Simulation summary

Task: estimate the DFT-LDA result for GeBi3SbTe7 (space group P3m1).
Answer: CBM effective mass 0.11 m_e

Task: estimate the GGA-PBE result for TiSi4C5 (space group R3m).
Answer: CBM effective mass 0.54 m_e